Calculated properties

Y-Mg-Ag compound YMg5Ag6 (No. 10) by DFT-r2SCAN → modulus of rigidity 25.8 GPa, elastic modulus 69.0 GPa, Poisson ratio 0.33, theoretical density 6.18 g/cm3, bulk modulus under hydrostatic loading 69.2 GPa, elastic anisotropy (universal index) 1.6
Pd4ZnIn3 (P4/mmm) by DFT-r2SCAN → ΔEf -0.56 eV atom⁻¹